Simulation summary

* monoclinic strontium zirconium oxide Sr2Zr3O8(110) slab (space group C2/m, #12), film thickness 16.9 Å: DFT (r2SCAN) electron affinity χ 1.54 eV
* tetragonal yttrium aluminum nitride YAlN2 (space group P-4m2, #115), neutral V(Y), supercell of 32 atoms: PBEsol+SOC calculated electronic gap between occupied and empty levels 0.122 eV
* orthorhombic Co2SrGeN(100) slab (space group Cmcm, #63), film thickness 7.8 Å: r2SCAN+rVV10 WF 3.73 eV
* NbW4 (space group I4/m): HISS calculated VBM–CBM gap 0.00 eV
* Ca3PCl3 (space group Pm-3m): mBEEF heat of formation -2.29 eV/atom
* rhombohedral hafnium titanium nitride Hf3Ti4N7 (space group R3m, #160): DFT (PBEsol) heat of formation -1.87 eV/atom
* tetragonal Mg-Sc-Hf compound MgSc2Hf (space group P4/mmm, #123): SevenNet-0 (machine-learned potential) volume per atom 23.5 Å³ per atom
* Pb7Sn2 (space group P-31m): DFT (r2SCAN) density of states N(E) averaged over approximately E_F ± 0.4 eV 0.449 states/eV per atom
* monoclinic BaNaBO3 (space group C2/m, #12), H(O) (site 1 of 2), substituted fraction x = 1/24: RS-DDH net spin magnetic moment per cell 1 μ_B, largest single-site spin moment (m_max) 0.142 μ_B
* RuSn4 (space group Ccce), (110) surface, 11.0 Å film: DFT (r2SCAN) WF 4.34 eV
* cubic LaOH (space group F-43m, #216), neutral V(O), 24-atom supercell, referenced to the pure elements: TM E_f 6.43 eV
* Ti2Pd2Ag (space group P4/mbm), (100) surface, 14.8 Å film: optB88-vdW WF 4.13 eV
* rhombohedral YI3 (yttrium triiodide) (space group R-3, #148), two-dimensional structure, 2-layer: r2SCAN+rVV10 electron affinity χ 3.44 eV
* hexagonal Mg-Pd-Ga-Al compound Mg4Pd2GaAl (space group P-6m2, #187): r2SCAN+SOC (remark: doubtful) density of states N(E) averaged over approximately E_F ± 0.4 eV 0.262 states/eV per atom
* ScGeBiTe4 (space group R3m), sheet, 1 layer: optB88-vdW (remark: doubtful: it includes the strain energy of another functional's geometry) heat of formation -0.50 eV/atom
* orthorhombic calcium lanthanum copper silicide CaLa2Cu4Si4 (space group Immm, #71), neutral V(Si) (3-fold site), supercell of 33 atoms: DFT (r2SCAN) average nearest-neighbor outward relaxation at the defect site 0.136 Å, maximum change in position of a host atom 0.208 Å
* trigonal Y-Ga-Al compound YGa3Al2 (space group P-3m1, #164), neutral V(Y), 36-atom supercell, referenced to the pure elements: DFT (LDA) (remark: doubtful: it includes the strain energy of another functional's geometry) E_f 3.78 eV
* rhombohedral cobalt platinum nickel silicide CoPtNiSi3 (space group R3m, #160): hybrid DFT (HSE06) density of states N(E) averaged over approximately E_F ± 0.4 eV 0.358 states/eV per atom
* Nb5W4Mo (space group P4/mmm), (110) surface, 6.8 Å film: hybrid DFT (HSE06) (remark: doubtful: it includes the strain energy of another functional's geometry) surface energy γ 3.12 J m-2
* β-strontium hafnium sulfide: r2SCAN+D3(BJ)+SOC volume per atom 22.9 Å³ per atom
* hexagonal titanium palladium nitride Ti2PdN(11-20) slab (space group P63/mmc, #194), film thickness 5.9 Å: DFT (PBEsol) surface energy γ 2.32 J m-2
* orthorhombic Ba-Zn-Al compound BaZn2Al5(100) slab (space group Immm, #71), film thickness 8.5 Å: DFT (PBEsol) WF 3.78 eV
* tetragonal In2AsSb (space group I-42d, #122): DFT (r2SCAN) density ρ 5.578 g/cm3, average nearest-neighbor distance ⟨d_NN⟩ 2.703 Å, unit-cell parameter a 6.340 Å, lattice parameter c 12.63 Å, As–neighbour distance averaged over the 4 closest atoms 2.661 Å
* Ta4AlSi (space group I422), Ti substituting for Ta, 1 in 16: hybrid DFT (HSE06) density of states N(E) averaged over approximately E_F ± 0.4 eV 0.458 states/eV per atom